Computed values

At the r2SCAN with HSE06 band edges level, interstitial Ti in rhombohedral aluminum fluoride (remark: a lower state may be missing; an unsure finite-size correction) shows a ZPL (e⁻ capture at q = +3) of 6.94 eV, a lattice relaxation energy for electron capture by the +3 charge state of 1.61 eV, a mean phonon energy of the q → q − 1 electron-capture transition with q = +3 of 69 meV, a lower bound on the Huang–Rhys factor S for electron capture in charge state +3 of 23.4, a classical electron capture barrier for charge state +3 of 4.41 eV and an emission bandwidth at 300 K for electron capture by a center of charge +3 of 0.84 eV.
According to DD-RSH-CAM, a substitutional Cr impurity at the La site in hexagonal lanthanum oxide (P-3m1) (remark: this method missed its lab check on levels) has a ZPL (e⁻ capture at q = +1) of 3.36 eV, a lattice relaxation energy for electron capture by the +1 charge state of 1.83 eV, a mean phonon energy of the q → q − 1 electron-capture transition with q = +1 of 85 meV, a lower bound on the Huang–Rhys factor S for electron capture in charge state +1 of 21.6, a classical electron capture barrier for charge state +1 of 0.32 eV and a luminescence peak if a centre of charge +1 captures an electron radiatively of 1.53 eV.
At the r2SCAN with HSE06 band edges level, a substitutional H impurity at the O site in sinoite (disilicon dinitride oxide) (remark: the carriers may be the host's own; this method missed its lab check on levels) shows a no-phonon line energy for hole trapping by the defect in charge state -1 of 3.62 eV, a reorganization energy for hole capture by the q = -1 defect of 1.82 eV and a luminescence band width at 300 K for capture of a hole by the defect with charge -1 of 0.85 eV.
According to r2SCAN with HSE06 band edges, substitutional Ag in silicon-I has a ZPL (e⁻ capture at q = +1) of 0.71 eV.
At the HSE06 hybrid DFT level, interstitial Ni in YAl3N4 (Cm) (chemically ordered alloy) (remark: a lower state may be missing; this method missed its lab check on levels) shows a no-phonon line energy for hole trapping by the defect in charge state 0 of 2.26 eV, a reorganization energy for hole capture by the q = 0 defect of 0.71 eV, an average phonon energy for hole capture in charge state 0 of 63 meV, a classical activation energy for non-radiative capture of a hole by the defect with charge 0 of 0.83 eV, a vertical emission energy for radiative hole capture by the 0 state of 1.54 eV and a luminescence band width at 300 K for capture of a hole by the defect with charge 0 of 0.55 eV.
At the r2SCAN with HSE06 band edges level, a substitutional P impurity at the Zr site in m-zirconia (remark: this method missed its lab check on levels) shows a no-phonon line energy for hole trapping by the defect in charge state -1 of 2.80 eV, a reorganization energy for hole capture by the q = -1 defect of 1.17 eV, an average phonon energy for hole capture in charge state -1 of 74 meV, a lower bound to the Huang-Rhys S factor for hole capture at a centre in charge state -1 of 15.8, a classical activation energy for non-radiative capture of a hole by the defect with charge -1 of 0.56 eV and a luminescence band width at 300 K for capture of a hole by the defect with charge -1 of 0.74 eV.
At the HSE06 hybrid DFT level, Co on Si's site in 3C-SiC (F-43m) (remark: this method missed its lab check on levels) shows a ZPL (e⁻ capture at q = +1) of 1.23 eV, a lattice relaxation energy for electron capture by the +1 charge state of 0.41 eV, a mean phonon energy of the q → q − 1 electron-capture transition with q = +1 of 85 meV, a lower bound on the Huang–Rhys factor S for electron capture in charge state +1 of 4.8, a classical electron capture barrier for charge state +1 of 0.41 eV and a luminescence peak if a centre of charge +1 captures an electron radiatively of 0.82 eV.
According to HSE06 hybrid DFT, a substitutional Se impurity at the O site in B1 magnesium oxide has a ZPL (e⁻ capture at q = +1) of 5.49 eV, a lattice relaxation energy for electron capture by the +1 charge state of 0.98 eV, a mean phonon energy of the q → q − 1 electron-capture transition with q = +1 of 72 meV, a lower bound on the Huang–Rhys factor S for electron capture in charge state +1 of 13.6, a classical electron capture barrier for charge state +1 of 5.17 eV and a luminescence peak if a centre of charge +1 captures an electron radiatively of 4.51 eV.
At the r2SCAN+rVV10 with HSE06 band edges level, interstitial Pd in h-BN (P63/mmc) (remark: a lower state may be missing) shows a ZPL (e⁻ capture at q = +1) of 3.98 eV, a lattice relaxation energy for electron capture by the +1 charge state of 0.52 eV, a mean phonon energy of the q → q − 1 electron-capture transition with q = +1 of 95 meV, a classical electron capture barrier for charge state +1 of 5.83 eV and an emission bandwidth at 300 K for electron capture by a center of charge +1 of 0.54 eV.
According to r2SCAN+rVV10 with HSE06 band edges, a substitutional Hf impurity at the Mo site in 2H-molybdenum diselenide has a no-phonon line energy for hole trapping by the defect in charge state -2 of 0.72 eV, a reorganization energy for hole capture by the q = -2 defect of 0.02 eV and a luminescence band width at 300 K for capture of a hole by the defect with charge -2 of 0.07 eV.
According to DD-RSH-CAM, interstitial W in t-tellurium (remark: an unsure finite-size correction; a lower state may be missing; this method missed its lab check on levels) has a no-phonon line energy for hole trapping by the defect in charge state 0 of 0.24 eV, a reorganization energy for hole capture by the q = 0 defect of 0.12 eV, an average phonon energy for hole capture in charge state 0 of 13 meV, a lower bound to the Huang-Rhys S factor for hole capture at a centre in charge state 0 of 9.1 and a classical activation energy for non-radiative capture of a hole by the defect with charge 0 of 0.03 eV.
According to r2SCAN with HSE06 band edges, a substitutional vanadium impurity at the Al site in zinc-blende aluminum arsenide (F-43m) (remark: this method missed its lab check on levels) has a no-phonon line energy for hole trapping by the defect in charge state -1 of 1.84 eV, a reorganization energy for hole capture by the q = -1 defect of 0.17 eV, an average phonon energy for hole capture in charge state -1 of 33 meV, a lower bound to the Huang-Rhys S factor for hole capture at a centre in charge state -1 of 5.2, a classical activation energy for non-radiative capture of a hole by the defect with charge -1 of 4.02 eV and a luminescence band width at 300 K for capture of a hole by the defect with charge -1 of 0.24 eV.
At the r2SCAN with HSE06 band edges level, interstitial Zn in silicon carbodiimide nitride (Si2CN4) (Aea2) (remark: a lower state may be missing) shows a ZPL (e⁻ capture at q = +2) of 2.95 eV, a lattice relaxation energy for electron capture by the +2 charge state of 1.32 eV, a mean phonon energy of the q → q − 1 electron-capture transition with q = +2 of 69 meV, a classical electron capture barrier for charge state +2 of 0.51 eV and an emission bandwidth at 300 K for electron capture by a center of charge +2 of 0.76 eV.
According to r2SCAN+rVV10 with HSE06 band edges, a substitutional Ti impurity at the W site in 2H-tungsten diselenide (P63/mmc) (remark: this method missed its lab check on levels) has a no-phonon line energy for hole trapping by the defect in charge state -2 of 0.81 eV, a reorganization energy for hole capture by the q = -2 defect of 0.01 eV and a luminescence band width at 300 K for capture of a hole by the defect with charge -2 of 0.06 eV.
At the DD-RSH-CAM level, interstitial Ta in zinc-blende ZnTe (remark: a lower state may be missing; this method missed its lab check on levels) shows a no-phonon line energy for hole trapping by the defect in charge state +1 of 1.59 eV, a reorganization energy for hole capture by the q = +1 defect of 0.24 eV, an average phonon energy for hole capture in charge state +1 of 18 meV, a lower bound to the Huang-Rhys S factor for hole capture at a centre in charge state +1 of 13.2, a classical activation energy for non-radiative capture of a hole by the defect with charge +1 of 1.89 eV and a vertical emission energy for radiative hole capture by the +1 state of 1.35 eV.
According to HSE06 hybrid DFT, interstitial Ru in cubic yttrium oxide (remark: a lower state may be missing; this method missed its lab check on levels) has a no-phonon line energy for hole trapping by the defect in charge state +1 of 3.63 eV, a reorganization energy for hole capture by the q = +1 defect of 1.54 eV, an average phonon energy for hole capture in charge state +1 of 53 meV, a lower bound to the Huang-Rhys S factor for hole capture at a centre in charge state +1 of 29.0, a classical activation energy for non-radiative capture of a hole by the defect with charge +1 of 0.71 eV and a vertical emission energy for radiative hole capture by the +1 state of 2.09 eV.